Computed values

harmonic transition-state theory on rev-vdW-DF2 gives CH₃CCH* → CH₂CCH* + H* on W(110) (remark: this method missed its lab check on barriers) a log10 of the forward rate constant in s⁻¹ (200 °C) of 7.0, a log10 of the forward rate constant in s⁻¹ (300 °C) of 8.0, a log10 of the forward rate constant in s⁻¹ (400 °C) of 8.7, a log10 of the backward rate constant in s⁻¹ (300 °C, per site at unit coverages) of 8.0 and a log10 of the reaction probability per collision from the gas (300 °C) of 0.0.

binary-encounter-Bethe (BEB) theory on Hartree-Fock orbitals with an ωB97M-V threshold gives gaseous SiH3(NH2) (name: aminosilane) (remark: not checked against measurements) a total electron-impact ionization cross section at 10 eV of 0.000703 Å², a total electron-impact ionization cross section at 12 eV of 0.254 Å², a total electron-impact ionization cross section at 15 eV of 0.952 Å², a total electron-impact ionization cross section at 20 eV of 2.53 Å², a total electron-impact ionization cross section at 30 eV of 4.86 Å² and a total electron-impact ionization cross section at 50 eV of 6.58 Å².

rev-vdW-DF2 gives the reaction NHNH* → NHN* + H* on Ir(111) (remark: this method missed its lab check) an activation barrier from the adsorbed reactant of 0.87 eV and an energy of the transition state relative to the gas-phase reactant of -1.28 eV.

r²SCAN+rVV10 predicts that monolayer MoS₂ with 11.5 O per nm² adsorbed (1.40 nm² cell) (remark: a rebuilt layer, which a real surface needn't reach; from a provisional projection) has a mean ICOHP of the intact back bonds to S before the modification (surface Mo bonded to 1 O of the added atoms) of -3.46 eV and a mean ICOHP of the intact back bonds to S after the modification (surface Mo bonded to 1 O of the added atoms) of -3.55 eV.

r²SCAN+rVV10 gives the reaction O-H* + MoO2Cl2 → O-MoO2Cl* + HCl at a full inhibitor layer of butylphosphonic acid (bound by BuPO3H2 + OH* → PC4H10O3* + H2O; 3.4 per nm²), less one molecule per cell, on amorphous SiO2 with 4.1 OH per nm² (1.45 nm² cell) (remark: not checked against measurements; an unconfirmed saddle; one patch of a glass that a learned potential made; the slab has a lower form) a transition-state energy (relative to the separated reactants) of -0.19 eV and an activation barrier (from the adsorbed state) of 1.05 eV.

harmonic transition-state theory on r²SCAN+rVV10//rev-vdW-DF2 predicts that cyclo[CCH(O)CHCHCH]* → CCHCHCHCHO* on Rh(211) (remark: the same calculation in rev-vdW-DF2 missed its lab check on barriers; the slab's lower magnetic state isn't used) has a log10 of the forward rate constant in s⁻¹ (200 °C) of 5.4, a log10 of the forward rate constant in s⁻¹ (300 °C) of 6.9, a log10 of the forward rate constant in s⁻¹ (400 °C) of 8.0 and a log10 of the backward rate constant in s⁻¹ (300 °C) of -2.9.

rev-vdW-DF2 gives NO adsorbate on the clean (0001) surface of titanium (coverage 0.84 per nm², intact) (remark: the program warned about an electronic state; at best metastable, as a reacted form is lower in r2SCAN+rVV10) a shortest bond from adsorbate N to surface Ti of 1.93 Å.

r²SCAN+rVV10 gives the reaction [C2H3O2]* + MoO2Cl2 → Cl* + [C2H3O2]MoO2Cl* at a full inhibitor layer of acetic acid (bound by AcOH + OH* → C2H3O2* + H2O; 3.9 per nm²), less one molecule per cell, on amorphous Ta₂O₅ with 4.7×10¹⁴ OH/cm² (1.27 nm² cell) (remark: one patch of a glass that a learned potential made; the slab has a lower form) a reacting Mo-O distance at the transition state of 2.30 Å, a reacting Cl-Ta distance at the transition state of 2.58 Å, a reacting Mo-Cl distance at the transition state of 2.66 Å and a reacting O-Ta distance at the transition state of 2.71 Å.

PBE0-D3(BJ)/SMD//B3LYP-D4 predicts that the aqueous cleavage of the Ga-O bond of Ga(OH)2(H2O)-OZn(OH)(H2O)2 (a cluster model of an oxide of In, Ga, Zn or Sn, such as IGZO or ITO) by OH⁻ (3 further explicit waters, etchant at 1 mol/L, hydrolysis) (remark: this method missed its lab check; includes the metal's uptake of water; the metal may hold too few waters; forms with a further bridge, which can be much lower, were left out) has a Gibbs energy of the reactant complex relative to the separated reactants (25 °C) of -32.2 kJ/mol, a Gibbs energy of the transition state relative to the separated reactants (Ga-O breaks, 25 °C) of 9.4 kJ/mol and a Gibbs energy of the product complex relative to the separated reactants (25 °C) of -23.2 kJ/mol.

r²SCAN + T-matrix and Boltzmann transport predicts that indium-site silicon (Si(In)) in InP (charge +1, no free-carrier scattering) (remark: this method missed its lab check on dopants that give free carriers; the defect's scattering is probably a little low) has a lattice thermal conductivity at 300 K (1e17 defects/cm³) of 64.1 W/(m K), a lattice thermal conductivity at 300 K (1e18 defects/cm³) of 62.9 W/(m K), a lattice thermal conductivity at 300 K (1e19 defects/cm³) of 54.6 W/(m K), a lattice thermal conductivity at 300 K (1e20 defects/cm³) of 30.4 W/(m K) and a lattice thermal conductivity at 300 K (1e21 defects/cm³) of 12.3 W/(m K).

optB88-vdW//rev-vdW-DF2 predicts that the (100) facet of ZrSi₂ in Cmcm (axes: 3.7 × 14.8 × 3.7 Å) (remark: not checked against measurements) has a surface energy of 1.97 J/m2.

B3LYP-D4/C-PCM with 12 explicit outer waters predicts that [PtCl₂(OH)(H₂O)]− in water (square planar, singlet) has a mean bond length from Pt to Cl of 2.352 Å, a mean bond length from Pt to hydroxide of 2.001 Å, a mean bond length from Pt to water of 2.089 Å, a number of hydrogen bonds donated to the outer waters of 3 and a number of hydrogen bonds accepted from the outer waters of 6.